PBEsol on HSE06 geometries gives Ge on Zr's site next to Sr on Zr's site in monoclinic ZrO2 (P21/c) (charge -1, spin 1/2, about C1 symmetry, nucleus: O with 1 O at 2.12 Å and 3 Zr at 2.13 to 2.16 Å, with the most spin) (remark: this charge is never the stable one) a ¹⁷O hyperfine coupling (Axx + Ayy + Azz)/3 of -49.5 MHz, an anisotropic part b of the ¹⁷O hyperfine interaction (A∥ = a_iso + 2b) of -72.5 MHz, a ¹⁷O NQCC of -6.15 MHz and an atomic spin population (Voronoi partitioning) of 0.458 electrons.
DD-PBE0 on HSE06 geometries gives N on O's site next to a vacancy of Al in theta-Al2O3 (C2/m) (charge -1, spin 1/2, on the Al site with 4 O at a mean 1.77 Å and the O site with 3 Al at a mean 1.79 Å, about C1 symmetry, nucleus: O with 4 Al at 1.78 to 2.03 Å, 2.89 Å from the atom with the most spin) (remark: this charge is never the stable one) a ¹⁷O hyperfine coupling (Axx + Ayy + Azz)/3 of -4.55 MHz, an anisotropic part b of the ¹⁷O hyperfine interaction (A∥ = a_iso + 2b) of -1.64 MHz, a ¹⁷O NQCC of -1.13 MHz and an atomic spin population (Voronoi partitioning) of 0.009 electrons.
DFT-HSE06 predicts that a Li atom occupying a Ga lattice site next to an Al atom occupying a Ga lattice site (Li_{Ga}–Al_{Ga}) in β-gallia (C2/m) (charge 0, spin 1, on the Ga site with 4 O at a mean 1.84 Å and the Ga site with 6 O at a mean 2.00 Å, about C1 symmetry, nucleus: O with 3 Ga at 1.85 to 1.99 Å, 3.94 Å from the atom with the most spin) has a ¹⁷O hyperfine coupling (Axx + Ayy + Azz)/3 of -15.5 MHz, an anisotropic part b of the ¹⁷O hyperfine interaction (A∥ = a_iso + 2b) of -11.1 MHz, a ¹⁷O NQCC of 3.60 MHz, a nuclear quadrupole coupling asymmetry η of 0.06, an atomic spin population (Voronoi partitioning) of 0.124 electrons and a net s-electron spin within the atom's projector augmented-wave sphere of 0.005 electrons.
r2SCAN on HSE06 geometries predicts that an Ir atom occupying a Ti lattice site (Ir_{Ti}) in rutile titanium(IV) oxide (charge 0, spin 1/2, about C2h symmetry, nucleus: O with 1 Ir at 1.96 Å and 2 Ti at 1.97 to 1.98 Å, 1.96 Å from the atom with the most spin, mean of 2 alike) (remark: in a test radical the isotropic part was over 25% off the all-electron value) has a ¹⁷O hyperfine coupling (Axx + Ayy + Azz)/3 of -9.18 MHz and an anisotropic part b of the ¹⁷O hyperfine interaction (A∥ = a_iso + 2b) of -12.6 MHz.
DFT-HSE06 gives a Lu atom occupying a Hf lattice site (Lu_{Hf}) in hafnium dioxide (HfO2) (Pca21) (charge +1, spin 1, about C1 symmetry, nucleus: O with 3 Hf at 2.07 to 2.17 Å, 2.73 Å from the atom with the most spin) (remark: a lower, rearranged state exists; the electron may be partly the host's own) a ¹⁷O hyperfine coupling (Axx + Ayy + Azz)/3 of -3.48 MHz, an anisotropic part b of the ¹⁷O hyperfine interaction (A∥ = a_iso + 2b) of -4.01 MHz, a ¹⁷O NQCC of 0.95 MHz, a nuclear quadrupole coupling asymmetry η of 0.66, an atomic spin population (Voronoi partitioning) of 0.045 electrons and a net s-electron spin within the atom's projector augmented-wave sphere of 0.001 electrons.
r2SCAN on HSE06 geometries predicts that a Si atom occupying a Ge lattice site next to a Ga atom occupying a Ge lattice site (Si_{Ge}–Ga_{Ge}) in argutite (germanium oxide) (charge +1, spin 1, about Cs symmetry, nucleus: O with 1 Si at 1.83 Å and 2 Ge at 1.92 Å, 4.86 Å from the atom with the most spin, mean of 2 alike) (remark: in a test radical the isotropic part was over 25% off the all-electron value) has a ¹⁷O hyperfine coupling (Axx + Ayy + Azz)/3 of -6.47 MHz and an anisotropic part b of the ¹⁷O hyperfine interaction (A∥ = a_iso + 2b) of -6.93 MHz.
r2SCAN on HSE06 geometries gives the H interstitial next to a Ti atom occupying a Mg lattice site (H_{i}–Ti_{Mg}) in magnesium monoxide (MgO) (charge -1, spin 1, about C3v symmetry, nucleus: O with 5 Mg at 2.05 to 2.12 Å and 1 Ti at 2.23 Å, 2.23 Å from the atom with the most spin, mean of 3 alike) (remark: in a test radical the isotropic part was over 25% off the all-electron value) a ¹⁷O hyperfine coupling (Axx + Ayy + Azz)/3 of -1.28 MHz and an anisotropic part b of the ¹⁷O hyperfine interaction (A∥ = a_iso + 2b) of -0.89 MHz.